Calculated properties

Task: estimate the PBEsol on HSE06 geometries result for the F–F complex (F_{O}–F_{O}) in ordered Hf0.5Zr0.5O2 (Pc, No. 7) (polar orthorhombic phase, Hf and Zr in alternate (001) planes, charge -1, spin 1/2, on the O site with 1 Hf and 2 Zr at a mean 2.11 Å and the O site with 1 Hf and 2 Zr at a mean 2.11 Å, about C1 symmetry, nucleus: Zr with 6 O at 2.09 to 2.55 Å and 1 F at 2.14 Å, 3.31 Å from the atom with the most spin) (remark: hardly checked against measurements for such a metal; this charge is never the stable one; much of the isotropic part may be the PAW potential's error; the isotropic part is numerically unsure by about 3 MHz; the orbital term is left out, and may be large; the isotropic part lacks core polarization).
Answer: isotropic component of the ⁹¹Zr hyperfine tensor -26.0 MHz

Q: What does ωB97M-V//ωB97X-D3(BJ) give for ScBr3 + CH3 → ScBr2 + CH3Br (abstraction, gas phase)?
A: The Eckart tunneling correction factor for the highest transition state at 100 °C is 1, the Eckart tunneling correction factor for the highest transition state at 200 °C is 1, the Eckart tunneling correction factor for the highest transition state at 300 °C is 1 and the Eckart tunneling correction factor for the highest transition state at 400 °C is 1.

Q: What does transition-state theory on r²SCAN+rVV10 give for an isolated Ti adatom at the A-type step (square microfacet) of Ag(111) (remark: this method missed its lab check on barriers; the adatom is metastable, as it's lower once it enters or rearranges the surface)?
A: The ledge-diffusion hop rate per path along the step bottom at 25 °C is 3.1e+08 s⁻¹, the ledge-diffusion hop rate per path along the step bottom at 100 °C is 2e+09 s⁻¹, the ledge-diffusion hop rate per path along the step bottom at 250 °C is 1.7e+10 s⁻¹ and the ledge-diffusion hop rate per path along the step bottom at 400 °C is 5.4e+10 s⁻¹.

Task: estimate the PBE0-D3(BJ)//ωB97X-D3(BJ) result for the gas-phase protolysis Si(NH2)3(OCH3) + NH3 → Si(NH2)4 + CH3OH.
Answer: 298 K reaction enthalpy 45.0 kJ mol⁻¹

Q: What does RPBE//r²SCAN+rVV10 give for the ligand transfer F* + SiHCl(CH3)2 → Cl* + SiHF(CH3)2, which hands Cl to a top Pb atom (originally bonded to 7 F) on (111) surface of β-PbF2 (surface area of 1.35 nm² per cell) (remark: r2SCAN+rVV10 missed its lab check on barriers; may include a rearrangement of the surface)?
A: The reverse reaction barrier with the products still adsorbed is 0.75 eV.

Q: What does PBE0-D3(BJ)/SMD//B3LYP-D4 give for water attack on cluster-modeled SiO2 (Si(OH)2F-OSiH3) with Si-O bond rupture in aqueous solution (associative reaction in pure water with 2 more waters included explicitly) (remark: this method missed its lab check)?
A: The effective activation Gibbs energy at 25 °C (maximum rise above the lowest preceding minimum, reactants included) is 58.3 kJ mol⁻¹ and the lg(k/s⁻¹) per bond from Eyring theory in pure H2O at 25 °C is 2.6.

Q: What does LAK on r²SCAN geometries give for a Ga atom (bonded to 5 O; 3.81 Å from the defect) at interstitial H (charge -1; as a hydroxyl; nearest metals Zn at 2.4 Å, Ga at 2.4 Å, In at 2.7 Å, Zn at 2.8 Å and Zn at 2.8 Å) in non-crystalline In–Ga–Zn oxide with [In]:[Ga]:[Zn] = 1:3:2 (remark: such values missed their lab check; a learned potential made the glass; metals trap two of the electrons, and in HSE06 such forms are almost never as stable as charge +1; the sign means little, as η is near 1)?
A: The gallium-71 quadrupolar coupling C_Q is -9.6 MHz.

Q: What does HSE06 give for an O interstitial near the HfO2/GaN(0001) interface (5.4 Å into the GaN from interface 2, the N face, (000-1), of GaN against HfO2, bonded to 4 Ga at charge +2, bonded to 2 Ga + 1 N at charge 0) (remark: one site in one model; includes a wider rearrangement of the stack; the defect moves or rebonds away from this site; this method missed its lab check)?
A: The effective correlation energy U_eff at charge state +1 is -0.20 eV.

Q: What does LAK on r²SCAN geometries give for a Ga atom (bonded to 4 O; 3.71 Å from the defect) at interstitial H (charge -1; as H on metal; nearest metals In at 1.8 Å, In at 2.0 Å, Ga at 2.7 Å, In at 3.5 Å and In at 3.6 Å) in amorphous In-Ga oxide (In:Ga = 2:1) (remark: such values missed their lab check; a learned potential made the glass; usually not the lowest form at this charge; includes a lasting rearrangement of the glass)?
A: The gallium-71 quadrupolar coupling C_Q is 16.6 MHz.

Task: estimate the r²SCAN result for Ir diffusion by exchange with a vacancy in NiAl (Pm-3m, No. 221) (Ir on an Al site next to an Al vacancy, the lowest-energy complex having Ir shifted to Ni's site, μ limits set by elemental references or spontaneous vacancies, other phases excluded) (remark: this method missed its lab check; a lower, disordered structure isn't counted; an upper bound; diffusion in real samples may be far faster).
Answer: diffusion activation energy at the equilibrium vacancy concentration under Ni-rich conditions 2.93 eV and diffusion activation energy at the equilibrium vacancy concentration under Al-rich conditions 3.98 eV

Task: estimate the optB88-vdW//rev-vdW-DF2 result for the Al(CH3)2Cl adsorbate on the Al termination of RuAl(100) with an existing CH3 adlayer (6.5 CH3 nm⁻²) (in-plane cell area 1.07 nm²) (remark: a rough estimate, and no saddle).
Answer: energy cost of forcing the molecule through the layer, with respect to the gas 0.20 eV

Q: What does PBEsol ΔSCF on r²SCAN+rVV10 geometries give for a Cl atom (in Cl3Si; bonded to Si) of reacted SiCl4 (split into Cl3Si (on Cu) and Cl (on Cu)) on bare Cu(100) (coverage 0.99 per nm²) (remark: not checked against measurements; other products may be lower)?
A: The Cl 2p3/2 binding energy shift relative to Cl bonded to Si in gas-phase SiCl4 (work function of the adsorbate-free surface added) is -2.82 eV.

Q: What does binary-encounter-Bethe (BEB) theory on G0W0 levels//ωB97X-D3(BJ) give for gaseous LaCl3(SMe2) (name: trichloro(dimethyl sulfide)lanthanum) (remark: not checked against measurements)?
A: The total ionisation cross section σ_ion for 12 eV electrons is 0.960 Å², the total ionisation cross section σ_ion for 15 eV electrons is 4.80 Å², the total ionisation cross section σ_ion for 20 eV electrons is 10.9 Å², the total ionisation cross section σ_ion for 30 eV electrons is 18.9 Å², the total ionisation cross section σ_ion for 50 eV electrons is 25.1 Å² and the total ionisation cross section σ_ion for 70 eV electrons is 26.0 Å².

Q: What does r²SCAN+rVV10 give for wurtzite Zn0.67Mg0.33O(0001) sandwiched between short-circuited Mo-terminated MoN(0001) electrodes (8 cation planes thick, ordered alloy with zigzag chains of the rarer cation, NiAs-type MoN strained to fit the film, single domain, planes counted from the interface that the polarization points away from) (remark: not checked against measurements; an interface reacted)?
A: The local density of states at the Fermi energy in cation plane 7 is 0.019 per eV per cation and the local density of states at the Fermi energy in cation plane 8 is 0.045 per eV per cation.

Task: estimate the HSE06 result for polar orthorhombic Hf0.5Zr0.5O2 (space group Pca2_1) with 6.25% of the cations replaced by Y and 3.12% by W (σ = 0, Zr15Hf14Y2WO64 SQS (one configuration), monodomain, direction 1 = longest axis, direction 3 = +P defined from the fluorite structure) (remark: not checked against measurements).
Answer: piezoelectric charge constant d33 -1.7 pm/V, piezoelectric charge constant d31 -5.7 pm/V, piezoelectric charge constant d32 -2.0 pm/V, piezoelectric charge constant d15 -4.4 pm/V, piezoelectric charge constant d24 6.2 pm/V and piezoelectric strain coefficient d33,f of a laterally clamped film, along c -3.69 pm/V

Q: What does HSE06 give for Fe on La's site in hexagonal La2O3 (P-3m1) (charge +3, spin 2, about C1 symmetry, nucleus: O with 1 Fe at 1.71 Å and 3 La at 2.63 to 2.87 Å, 1.71 Å from the atom with the most spin) (remark: this charge is never the stable one; a lower, rearranged state exists)?
A: The ¹⁷O HFC principal value A_ii (lowest in magnitude) is 8.48 MHz, the ¹⁷O A-tensor eigenvalue of intermediate magnitude is -17.9 MHz, the largest-magnitude principal value of the ¹⁷O hyperfine tensor is -18.7 MHz and the core spin-polarisation contribution to A_iso(¹⁷O) is 4.63 MHz.

Task: estimate the ωB97X-D3(BJ) result for the product complex of the gas-phase ligand exchange TaI5 + Al(N(CH3)2)3 → Ta(N(CH3)2)I4 + Al(N(CH3)2)2I (spin singlet).
Answer: Al–I distance (bond formed in the reaction) 2.50 Å and Mayer bond order of the new Al–I bond made by the reaction 1.01

Q: What does r²SCAN give for an In atom (bonded to 4 O; to 5 O without the defect; 2.39 Å from the defect) at an O vacancy (charge +2; the missing O was bonded to 3 In and 1 Zn; nearest metals Zn at 2.1 Å, In at 2.2 Å, In at 2.4 Å, In at 2.6 Å and In at 3.5 Å) in non-crystalline In–Ga–Zn oxide with [In]:[Ga]:[Zn] = 2:1:3 (remark: not checked against measurements; a learned potential made the glass; includes a lasting rearrangement of the glass; without the cell's charged background, about 0.2 eV higher per unit of positive charge; with the core hole its sign may differ)?
A: The In 1s binding energy shift without final-state effects, relative to the In average in the defect-free film is 0.61 eV and the initial-state In 1s core-level binding energy shift relative to the same atom in the defect-free structure is 0.36 eV.

Q: What does LAK on r²SCAN geometries give for wurtzite CdSe (P63mc) with Br on 1.39% of the Se sites (2.4×10²⁰ cm⁻³) (periodic array of neutral dopants, at the undoped r2SCAN+rVV10 lattice, no spin-orbit coupling) (remark: not checked against measurements)?
A: The ratio of free-electron concentration to dopant concentration is 1.

Task: estimate the PW6B95-D3(BJ)//ωB97X-D3(BJ) result for an intermediate of the gas-phase ligand exchange Rh(hfac)(CO)2 + Si2H6 → RhH(CO)2 + CF3C(O)CHC(CF3)OSiH2SiH3 (singlet, whose only reacting bonds are the old Rh-O and the new Rh-H; hfac: hexafluoroacetylacetonate) (remark: not checked against measurements).
Answer: enthalpy minus the summed enthalpies of the isolated reactants, all at 298 K -2.7 kJ mol⁻¹

Task: estimate the optB88-vdW on rev-vdW-DF2 geometries result for an ordered monolayer of the carboxylic acid C11H5F17O2 (R-COOH → RCOO* + ½ H2, R = 1H,1H,2H,2H-perfluorodecyl) on pristine Rh(111) (2.3 molecules per square nanometre, with 1 in the computational cell) (remark: not checked against measurements; noisy by about 0.05 eV).
Answer: substrate workfunction (WF) before SAM deposition 5.47 eV

Q: What does RPBE ΔSCF on r²SCAN+rVV10 geometries give for a C atom (in C11H10Co2O5; bonded to H, C and 2 Co) of the adsorbed product of the step CCTBA → CO* + C11H10Co2O5* (CCTBA dissociates at its Co-C bond) on pristine Ir(111) (surface coverage 0.98 nm⁻²) (remark: its lab check passed, but had no case like this; the product may have lower forms; a charge-transfer final state, so the main line may lie higher)?
A: The C 1s binding energy (referenced to the Fermi level, calibrated to one measured line) is 283.41 eV.

Q: What does HSE06-D3(BJ)//r²SCAN+rVV10 give for the ligand transfer F* + HBr → Br* + HF, which hands Br to a top Ca atom (originally bonded to 7 F) on (111) surface of CaF2 (surface area of 1.52 nm² per cell) (remark: r2SCAN+rVV10 missed its lab check on barriers; a barrierless path may exist; a higher saddle may lie on the way; a more strongly bound state lies off this path; the saddle covers only a later part of the step)?
A: The highest overall barrier between any state and a later state, with the desorption step counted is 0.35 eV.

Q: What does HSE06 give for the Mg–N complex (Mg_{Al}–N_{O}) in alpha-Al2O3 (charge +3, spin 1/2, about C1 symmetry, nucleus: Al with 6 O at 1.79 to 2.15 Å, 2.56 Å from the atom with the most spin) (remark: the isotropic part lacks core polarization)?
A: The ²⁷Al isotropic hyperfine coupling constant is 3.22 MHz and the ²⁷Al anisotropic hyperfine constant b (A∥ = a + 2b) is 1.40 MHz.

Q: What does rev-vdW-DF2 give for the reaction Pt(CH3)2(CO)2* → Pt(CH3)(CO)2* + CH3* on Si-terminated PtSi(011) (axes b < a < c) precovered with 5.7 I per nm² (in-plane cell area 1.58 nm²) (remark: this method missed its lab check on clean surfaces' barriers; the surface itself rearranges; the layer rearranges into a higher form than its reference, and a lower one may exist)?
A: The transition-state energy relative to the adsorbed reactant is 1.72 eV and the energy of the activated complex relative to the reactant in the gas phase is 1.30 eV.

Task: estimate the r²SCAN+rVV10//rev-vdW-DF2 result for the sublimation Zr2(C12H22N2Si2)2(NMe2)4(s) → Zr2(C12H22N2Si2)2(NMe2)4(g) (molecular crystal, space group C2/c, Z = 2 in the primitive cell) (remark: the same calculation in rev-vdW-DF2 missed its lab check on differences between like compounds).
Answer: ΔE_sub (static, no vibrations) 209.1 kJ mol⁻¹ and latent heat of sublimation at 298 K, estimated by subtracting 2RT from the static energy 204.1 kJ mol⁻¹

Q: What does r²SCAN give for an In atom (bonded to 5 O; 2.82 Å from the defect) at an O vacancy (charge +2; the missing O was bonded to 1 In and 2 Ga; nearest metals Ga at 2.1 Å, Ga at 2.2 Å, In at 2.8 Å, In at 3.4 Å and In at 3.5 Å) in amorphous In-Ga-Zn oxide (In:Ga:Zn = 3:1:1) (remark: not checked against measurements; a learned potential made the glass; without the cell's charged background, about 0.2 eV higher per unit of positive charge; with the core hole its sign may differ)?
A: The In 1s binding energy shift without final-state effects, relative to the In average in the defect-free film is -0.16 eV and the initial-state In 1s core-level binding energy shift relative to the same atom in the defect-free structure is 0.10 eV.

Q: What does RPBE//r²SCAN+rVV10 give for the etch step (*Si)3CH + NF2(g) → (*Si)3C• + NHF2(g) (NF2• taking H) on 4H-SiC(000-1) surface with each topmost C atom terminated by one H atom (simulation cell of 0.98 nm²) (remark: not checked against measurements; on the hexagonally stacked one of this polytype's two terraces)?
A: The adsorption energy ΔE_ads of the unreacted species (more negative = more strongly bound) is 0.04 eV and the E_rxn (non-interacting products minus non-interacting reactants) is 1.06 eV.

Q: What does r²SCAN-D4/SMD//B3LYP-D4 give for NH3-facilitated water attack on cluster-modeled SiO2 (Si(OSiH3)3-OH) with Si-O bond rupture in an aqueous medium (3 extra explicit H2O, [etchant] = 1 M, associative pathway) (remark: this method missed its lab check; a structure keeps a stray imaginary mode)?
A: The G_rel of the 3rd intermediate (adduct, T = 25 °C, zero at isolated reactants) is 43.8 kJ mol⁻¹.

Task: estimate the HSE06 (partly with r²SCAN force constants) + T-matrix and Boltzmann transport result for a Cr-for-Hf substitution in m-HfO2 (q = -1, S = 3/2, n_def = 1×10²⁰ cm⁻³, without phonon–carrier scattering, orientational average) (remark: the same calculation in r2SCAN missed its lab check on dopants that give free carriers; the defect's scattering is probably a little low; leaves out scattering by the defect's spin or reorientation; the host's anharmonic force constants fit less well than usual).
Answer: suppression of the phonon thermal conductivity at 300 K 9.0 % and defect-induced thermal resistivity at 300 K 7.6 m K/kW

Task: estimate the HISS result for Pt on Al's site in wurtzite AlN (P63mc) (net spin 2 μB at charge +1 and 3 μB at charge 0) (remark: from an extrapolated curve; such barriers missed their lab check, and real ones can be far lower).
Answer: classical activation energy for hole capture at charge 0, from the CC diagram 0.53 eV

Q: What does RPBE//rev-vdW-DF2 give for AlH(CH3)2* dissociation to AlH(CH3)* and CH3* on the Al-terminated Al3Ta(110) surface at a precoverage of 17.9 Ta nm⁻² (in-plane cell area 1.4 nm²) (remark: an adsorbed state may be short-lived; the barrier may be too high, as the path starts above the reactants' lowest state; further bonds break past the saddle)?
A: The reverse reaction barrier with respect to separately adsorbed products is 0.95 eV.